Simulation summary

[TASK] interstitial-type O defect near the boundary of non-crystalline Al2O3 on non-crystalline InGaZn4O7, 0.7 Å into the amorphous Al2O3 from interface 1, bonded to 1 Al + 3 Zn at charge +1, bonded to 1 Al + 1 Ga + 1 Zn at charge -2 (remark: one site in one model; the defect moves or rebonds away from this site; not converged with the cell's size; the same calculation in HSE06 missed its lab check): effective U for charge state -1 = 0.61 eV